Compound & Space group & System & Theory & Bond length r(H–Ti) in the defect centre [Å] \\
\hline
wurtzite AlN & P63mc & Ti on Al's site next to interstitial H, charge 0, Cs symmetry & PBEsol at r2SCAN's lattice & 1.732 \\